Nb3VB4 (Pc)
functional: GAM
remark: doubtful: it includes the strain energy of another functional's geometry
mixing enthalpy with respect to I41/amd VB and I41/amd NbB: 52.03 meV/atom